{"compound": "reaction ZrBr₄* + AlI₂* → AlBrI₂* + ZrBr₃* on Al-terminated D023-ZrAl₃(110)", "method": "rev-vdW-DF2", "remark": "this method missed its lab check; further bonds break past the saddle", "activation energy E_a (reference: reactants adsorbed separately) [eV]": 0.71}
{"compound": "4H-carborundum", "space_group": "No. 186", "system": "H interstitial defect complexed with P replacing C, hexagonal C site, spin moment 0 μB in charge state +2 and 1 μB in charge state +1, metastable in charge state +2", "method": "HISS", "remark": "one charge is never the lowest (negative U); the pair isn't bound at some charges; one vibration describes it poorly; from an extrapolated curve; such values missed their lab check", "mean number of phonons emitted (Huang–Rhys factor) on relaxing in charge state +1 from the charge +2 geometry": 40}
{"compound": "gas-phase oxidative addition of H₂O to the acetylacetonate complex Rh(C₂H₄)₂(acac), yielding RhH(C₂H₄)₂(acac)(OH)", "system": "acac: acetylacetonate", "method": "r2SCAN-D4//ωB97X-D3(BJ)", "remark": "the same calculation in ωB97M-V missed its lab check on transition metals' reaction enthalpies", "enthalpy of reaction at 298 K [kJ/mol]": 80.8}
{"compound": "inward diffusion of H at the Si-terminated Mo3Si(110) surface", "system": "the most weakly bound atom of an adsorbed layer of 10.3 H atoms/nm² (7 per cell), with the others left on the surface, from its most stable site on the surface to that up to 2.15 Å deep, no tunneling", "method": "BEEF-vdW + harmonic transition-state theory on rescaled rev-vdW-DF2 geometries and vibrations", "remark": "not checked against measurements; a lower route may have been missed", "log10 k (k in s⁻¹) at 200 °C": 1.7, "log10 k (k in s⁻¹) at 300 °C": 3.7, "log10 k (k in s⁻¹) at 400 °C": 5.1}
{"compound": "wurtzite AlN", "space_group": "P63mc", "system": "Hf on Al's site next to Li on Al's site, charge 0, spin 1/2, about C1 symmetry, nucleus: N with 3 Al at 1.89 to 1.91 Å and 1 Li at 2.26 Å, with the most spin", "method": "DD-PBE0 on HSE06 geometries", "isotropic part of the nitrogen-14 hyperfine tensor [MHz]": 20.9, "nitrogen-14 anisotropic hyperfine parameter (A∥ − a)/2 [MHz]": 36.0, "¹⁴N NQCC [MHz]": 5.69, "net spin within the atom's Voronoi cell [electrons]": 0.774}
{"compound": "GeS₂ glass", "system": "reaction S-S + H2O → S-OH + H-S of one molecule with one S-S bond, at a representative 2.02 Å bond whose attacked S binds 1 S and 1 Ge and whose leaving S binds 1 S and 1 Ge at 105° to the bond", "method": "transition-state theory on r2SCAN+rVV10", "remark": "not checked against measurements; a learned potential made the glass; may be several orders of magnitude too high; the highest of 2 saddles; no tunnelling or back reaction", "log₁₀ of the elementary-step rate constant in s⁻¹ once the molecule has reached the bond, at 25 °C": -32.6, "log10 of the rate in s⁻¹, normalized per bond, at the equilibrium gas loading for 1 bar and 25 °C": -33.4}
{"compound": "GaN(101̄0) with 1 ML of NH₂ on Ga and 1 ML of H on N (1 ML = one per top-layer atom of that element)", "system": "surface N atom (bonded to 3 H and Ga; donating an H bond to N, donating an H bond to O; 0.1 Å above the adsorbate-free surface's top heavy atom) beside reacted acetic acid (split into C2H3O2 (with no bond to the surface) and H (on N)), coverage 1.01 × 10¹⁴ cm⁻²", "method": "r2SCAN+rVV10", "remark": "other products may be lower", "shortest N–H bond length [Å]": 1.02, "longest N-H bond distance [Å]": 1.06, "nitrogen–gallium bond length [Å]": 1.97, "H-bond distance between its own H and the accepting N atom [Å]": 1.81, "H-bond distance between its own H and the accepting O atom [Å]": 1.67}
{"compound": "boron interstitial in amorphous Cu₅₀Ta₅₀", "system": "largest interstitial voids as initial sites, relaxed, arithmetic mean over sites", "method": "PBEsol on r2SCAN geometries", "remark": "the same calculation in r2SCAN missed its lab check; a learned potential made the glass; single hops understate the barrier to diffusion", "E_m of the easiest single hop [eV]": 0.91}
{"compound": "amorphous In-Ga-Zn-O (In:Ga:Zn = 5:1:6)", "system": "O atom (bonded to 2 In and 1 Ga at 1.81 to 2.13 Å), non-defective cell, melt-quench realization 6", "method": "r2SCAN with semicore states", "remark": "such values missed their lab check; a learned potential made the glass", "NQCC C_Q for ¹⁷O [MHz]": 4.64}
{"compound": "HfO₂/SiO₂ gate stack on Si₀.₇₅Ge₀.₂₅(001) biaxially strained to Si", "system": "interstitial H (charge +1; 1.4 Å into the amorphous SiO2 from the Si0.75Ge0.25/SiO2 interface at the channel's lower face; nearest its centre are H at 0.0 Å, Si at 1.5 Å and H at 2.4 Å) in a stack", "method": "PBEsol on HSE06 geometries", "remark": "atoms' shifts narrowly missed their lab check; one small model of the interface; the alloy is an ordered stand-in; not converged with the cell's size", "initial-state O 1s core-level shift (CLS) in binding energy due to the defect for a single atom at 3.8 Å from its centre (higher in value of 2 inequivalent sites there) [eV]": 0.14, "initial-state contribution to the defect-induced Si 2p binding-energy shift of an atom 3.9 Å from the defect's center [eV]": -0.04, "initial-state contribution to the defect-induced Si 2p binding-energy shift of an atom 4.0 Å from the defect's center [eV]": 0.04}
{"compound": "amorphous SiBCN with 8% H (modelled as Si28B24N54C8H10)", "system": "reaction B-C + HBr → B-Br + H-C of one molecule with one B-C bond, at one 1.72 Å bond picked for a low transition state, with the attacked B bonded to 1 N and 2 C, and the leaving C to 4 B at angles of 87°, 109° and 119° to the bond, in the product", "method": "r2SCAN+rVV10", "remark": "the glass is a bond-switching model; the molecule splits at another bond first", "leaving-group distance d(B–C_lg) at the attacked B [Å]": 2.90, "distance between the attacked B and the Br of the molecule [Å]": 2.01, "interatomic distance between the reacting molecule's Br and the migrating H [Å]": 2.62, "distance of the transferred hydrogen atom from the leaving carbon atom [Å]": 1.11}
{"compound": "rhodium interstitial in amorphous Si₂N₂O", "system": "charge state q = +1, electron chemical potential at midgap, average over the cells' most stable sites", "method": "r2SCAN+rVV10 on r2SCAN geometries", "remark": "not checked against measurements; a learned potential made the glass; the guest binds to a flaw of the glass in some cells", "solution energy relative to bulk Rh [eV]": 2.98, "formation energy with μ_Rh set to the energy of an isolated Rh atom [eV]": -2.81}
{"compound": "α-phase Al₂O₃(0001) surface after hydroxylation, with an areal density of bridging OH of 15.3 nm⁻²", "system": "reaction O-H* + SbCl3 → O-SbCl2* + HCl (first ligand exchange), periodic surface cell, 1.37 nm²", "method": "ωB97M-V//r2SCAN+rVV10", "remark": "r2SCAN+rVV10 missed its lab check on barriers; a higher saddle may lie on the way", "activation barrier relative to the adsorbed state [eV]": 1.04, "apparent barrier referenced to separated reactants [eV]": 0.09, "barrier for the back reaction out of an intermediate [eV]": 0.83}
{"compound": "Al₂O₃/4H-SiC(0001) stack", "system": "Al atom (bonded to 2 O at 1.77 to 1.94 Å, 1 C at 1.98 Å and 1 Al at 2.62 Å; 1.5 Å from the defect's centre; 1.2 Å into the amorphous Al2O3 from the interface at the C face (000-1) of 4H-SiC) at an O vacancy (charge 0; 1.8 Å into the amorphous Al2O3 from the interface at the C face (000-1) of 4H-SiC) in a stack", "method": "HSE06 ΔSCF", "remark": "atoms' shifts narrowly missed their lab check; one small model of the interface; the frozen core made Al's shifts 12% off in test molecules", "ΔE_B(Al 2p) relative to the same atom in the defect-free system [eV]": -0.59}
{"compound": "dipalladium silicide", "space_group": "No. 189", "system": "Fe dissolved, chemical potentials bounded by the elemental phases or spontaneous vacancy formation, competing compounds not considered", "method": "r2SCAN", "remark": "not checked against measurements; this route is in doubt", "equilibrium activation energy for diffusion by the interstitial mechanism, relative to its most stable site (Pd-rich limit) [eV]": 2.99, "equilibrium activation energy for diffusion by the interstitial mechanism, relative to its most stable site (Si-rich limit) [eV]": 2.64}
{"compound": "ordered AlSb₀.₁₂₅As₀.₈₇₅", "space_group": "No. 216", "system": "O interstitial defect, alloy with ordered site occupancies", "method": "HSE06", "remark": "a lower state may be missing; may be too deep; a charge may not be stable; this method missed its lab check", "(0/-1) defect level above the top of the valence band [eV]": 0.38, "(0/-1) defect level below the bottom of the conduction band [eV]": 1.28}
{"compound": "C", "space_group": "Fd-3m", "system": "interstitial C at the perfect 60° dislocation, Burgers vector 1/2⟨110⟩, line along ⟨110⟩, glide plane (111), core structure: glide set, with a 5/7 ring and its core atoms paired along the line, one defect per 10.1 Å of line", "method": "HSE06 on r2SCAN geometries", "remark": "not checked against measurements", "most stable charge state at the dislocation core with the Fermi level at mid-gap [e]": 0.00, "stable q (bulk site, E_F − E_V = E_g/2) [e]": 0.00, "charge transition level ε(+1/0) at the dislocation core, relative to the bulk VBM [eV]": 0.88, "charge transition level ε(0/-1) at the dislocation core, relative to the bulk VBM [eV]": 3.07, "charge transition level ε(-1/-2) at the dislocation core, relative to the bulk VBM [eV]": 4.12, "bulk defect level (+1/0) above E_v [eV]": 1.13}
{"compound": "amorphous indium-gallium oxide (1:5 In:Ga)", "system": "O atom (bonded to 3 Ga; 2.76 Å from the defect) at interstitial H (charge -1; as H on metal; nearest metals Ga at 1.5 Å, Ga at 2.7 Å, Ga at 2.9 Å, In at 3.2 Å and Ga at 3.3 Å)", "method": "r2SCAN", "remark": "such values missed their lab check; a learned potential made the glass; usually not the lowest form at this charge; includes a lasting rearrangement of the glass", "NQCC C_Q for ¹⁷O [MHz]": 5.96, "EFG tensor asymmetry": 0.21}
{"compound": "one scandium atom on free-standing graphene with a six-atom hole (one ring) whose 6 rim atoms each carry one fluorine atom", "system": "adsorbed state, relaxed", "method": "r2SCAN+rVV10", "remark": "this method missed its lab check", "atom–sheet distance, measured from the sheet's mid-plane [Å]": 1.85}
{"compound": "baddeleyite-type hafnium dioxide", "system": "H interstitial defect complexed with Nb replacing Hf, charge +1, spin 1/2, about C1 symmetry, nucleus: O with 1 Nb at 2.15 Å and 3 Hf at 2.16 to 2.24 Å, 2.15 Å from the atom with the most spin", "method": "r2SCAN on HSE06 geometries", "remark": "in a test radical the isotropic part was over 25% off the all-electron value", "isotropic hyperfine parameter a for ¹⁷O [MHz]": -3.34, "anisotropic ¹⁷O hyperfine coupling constant b (A∥ = a + 2b) [MHz]": -3.09}
{"compound": "ordered Ga₀.₂₅Al₀.₇₅P", "space_group": "No. 215", "system": "Ni replacing Ga, alloy with ordered site occupancies", "method": "HSE06", "remark": "this method missed its lab check", "highest stable charge q [e]": 0.00}
{"compound": "subsurface N interstitial in Si-terminated C49-TiSi₂(021)", "system": "axes a < c < b, the most weakly bound atom of an adsorbed layer of 9.8 N atoms/nm² (8 per cell), with the others left on the surface, most stable site up to 2.37 Å deep", "method": "rev-vdW-DF2", "remark": "the real surface would probably be partly covered by its own adatoms; the layer reconstructs the surface, and other reconstructions may be lower; a whole plane shifted sideways, so it may depend on the slab's size", "largest shift in a host atom's position caused by all nitrogen atoms in the cell [Å]": 1.01, "elastic energy stored in the cell's host lattice by all its nitrogen atoms [eV]": 5.24}
{"compound": "GeSe₂ glass", "system": "one Xe atom, deepest energy well in a single cell, centered 3.56 Å from the closest atom of the undisturbed matrix, with a closest contact of 3.78 Å between Xe and Se", "method": "PBE0-D3(BJ) on r2SCAN+rVV10 geometries", "remark": "not checked against measurements; a learned potential made the glass", "gas insertion energy E_ins (w.r.t. the free gas, negative for binding) [eV]": -0.39}
{"compound": "α-cristobalite SiO2(101) with 4.9 single silanols per nm²", "system": "band of the symmetric N-C stretch of CH3 bonded to N (3 modes per cell) at the reacting site after the step Mg-O-H* + Hf(NMe2)4 → Mg-O-Hf(NMe2)3* + HNMe2 (earlier: MgCp2 binds at O-H and loses Cp as CpH, then H2O replaces the grafted group's Cp with OH, releasing CpH), 1.6 nm² cell", "method": "r2SCAN+rVV10", "remark": "such values missed their lab check in r2SCAN+rVV10; the product may have lower forms", "intensity-weighted mean harmonic frequency [cm^-1]": 959, "harmonic vibrational frequency upon H-to-D isotopic substitution [cm^-1]": 831}